DFT results

Calculations on AgSbTe (C2/m, No. 12) with r2SCAN+rVV10 yield a modulus of rigidity (G) of 16 GPa and an E-modulus of 42.2 GPa.
With r2SCAN+rVV10, we obtain for the Ho$_2$O$_4$Pd (110) surface (Cmce, No. 64) a surface formation energy of 1.87 J/m^2.
Calculations on Mn2Fe5 (P-1) with DFT (r2SCAN) yield a magnetic moment of 1.84 Bohr magnetons per atom.
With r2SCAN, under hydrostatic pressure, we obtain for NbBO4 (I41/amd) a B (hydrostatic compression) of 273.3 GPa.